Calculated properties

When a freestanding (210)-oriented antipolar Pbca Hf0.5Zr0.5O2 thin film with a thickness of 8 cation layers (indices based on a 10.0 × 5.2 × 5.1 Å unit cell, layered Hf/Zr ordering, 3 adsorbed H2O per face, 73 Å² surface cell) is calculated with r2SCAN+rVV10 (remark: not checked against measurements; sensitive to the arrangement of H; the k-mesh can miss a band edge), the EA (bulk band edge, higher-vacuum-level surface) is 2.16 eV and the electron affinity E_vac − EC (bulk EC, lower of the two faces' vacuum levels) is 2.08 eV.